DFT results

When an O atom (of a hydroxyl; neighbours In at 2.06 Å (which has 4 O), In at 2.30 Å (5 O); H at 0.968 Å; 0.97 Å from the defect) at interstitial H (charge +1; as a hydroxyl; nearest metals In at 2.6 Å, In at 2.6 Å, Zn at 3.7 Å, Zn at 3.7 Å and Zn at 3.8 Å) in a-InGaZnO$_4$ at a low density of 4.75 g/cm³ (smeared by 1 eV, energy axis anchored to the peak position measured for ZnO) is calculated with r2SCAN with half a core hole (remark: not checked against measurements; a learned potential made the glass), the σ$_{peak}$ (O K-edge absorption, 1st of 5 peaks) is 1.08 Mb, the O K-edge XAS peak cross-section (peak 2 of 5) is 0.87 Mb, the oxygen K-edge X-ray absorption cross section at peak 3 of 5 is 0.96 Mb, the σ$_{peak}$ (O K-edge, peak 4 of 5) is 0.62 Mb and the σ$_{peak}$ (O K-edge, peak 5 of 5) is 0.66 Mb.
We ran r2SCAN with HSE06 band edges on interstitial Li in cuprite Cu$_2$O (under the most favourable growth conditions for the dopant, Δμ_Li = -2.42 eV relative to the elemental phase) (remark: a lower state may be missing; not checked against measurements) and found that its energy of formation for net charge +1 with the electron chemical potential at the VBM is 0.94 eV, its energy of formation for net charge 0 with the electron chemical potential at the VBM is 2.81 eV and its defect formation energy at mid-gap is 1.96 eV.